According to HSE06 + spin-orbit coupling, tetragonal Bi2Cu2O2TeS [P4mm, No. 99] has an intrinsic electrical conductivity divided by the relaxation time at 300 K of 0.018 ×10¹⁸ per Ω m s, an intrinsic electrical conductivity divided by the relaxation time at 600 K of 0.67 ×10¹⁸ per Ω m s and an intrinsic electrical conductivity divided by the relaxation time at 900 K of 2.7 ×10¹⁸ per Ω m s.

According to r²SCAN + spin-orbit coupling, hexagonal TbCuPb [P63mc, No. 186] (remark: The undoped crystal's own electrons and holes change the coefficient by 10 μV/K or more up to 10²⁰ per cm³ at 300 K, up to 10²⁰ at 600 K and up to 10²¹ at 900 K, and the second set's often at heavier doping and lower temperature too. Those values, of which some even have their sign reversed, hang on the overlap, and on giving electrons and holes the same relaxation time. r2SCAN can close a real gap. In the DFT code and without spin-orbit coupling, HSE06 gives these bands no gap) has an undoped a-axis Seebeck coefficient at 300 K of -15 uV/K, an undoped a-axis Seebeck coefficient at 600 K of -26 uV/K, an undoped a-axis Seebeck coefficient at 900 K of -32 uV/K, a Seebeck tensor component Scc at 300 K without doping of -22 uV/K, a Seebeck tensor component Scc at 600 K without doping of -39 uV/K and a Seebeck tensor component Scc at 900 K without doping of -46 uV/K.

At the r²SCAN + spin-orbit coupling level, holes in the valence band of kesterite Ag2ZnSnTe4 (remark: The undoped crystal's own electrons and holes change the coefficient by 10 μV/K or more up to 10¹⁹ per cm³ at 600 K and up to 10¹⁹ at 900 K, and the second set's often at heavier doping and lower temperature too. Those values, of which some even have their sign reversed, hang on the gap, and on giving electrons and holes the same relaxation time. r2SCAN usually makes a gap too narrow. HSE06 gives these bands a gap of 0.69 eV) shows a Seebeck coefficient at 600 K and a carrier concentration of 1e+18 cm⁻³ of 104 uV/K, a Seebeck coefficient at 600 K and a carrier concentration of 1e+19 cm⁻³ of 326 uV/K, a Seebeck coefficient at 600 K and a carrier concentration of 1e+20 cm⁻³ of 167 uV/K and a Seebeck coefficient at 600 K and a carrier concentration of 1e+21 cm⁻³ of 63 uV/K.

According to r²SCAN + spin-orbit coupling, n-type conduction in cubic CsAlO2 (caesium aluminate) [Fd-3m, No. 227] has a Seebeck coefficient at 300 K and a carrier concentration of 1e+18 cm⁻³ of -360 uV/K, a Seebeck coefficient at 300 K and a carrier concentration of 1e+19 cm⁻³ of -175 uV/K, a Seebeck coefficient at 300 K and a carrier concentration of 1e+20 cm⁻³ of -61 uV/K and a Seebeck coefficient at 300 K and a carrier concentration of 1e+21 cm⁻³ of -84 uV/K.